DFT results

Task: estimate the PBEsol result for IrV2WO8 (space group Imm2, no. 44).
Answer: polycrystalline longitudinal sound velocity 6.735 km/s, transverse wave speed cT in a polycrystalline solid 3.482 km/s and elastic-constant Debye temperature TD 533.7 K

Q: What does HSE06 give for the (010) facet of Zn4HgSeTe4 (space group Cm, no. 8) (6.4 Å film)?
A: The average nearest-neighbor distance is 2.562 Å, the film thickness measured between the outermost atomic centers is 5.025 Å and the closest atom–atom distance is 2.407 Å.

Task: estimate the PBEsol result for the (010) facet of HgSbTeI (space group Cm, no. 8) (8.5 Å film).
Answer: EA 4.34 eV

Q: What does HSE06 give for Ga substituting for Pb in LiPbBr3 (space group P21/m) (1 in 6)?
A: The energy of substitution is 1.45 eV.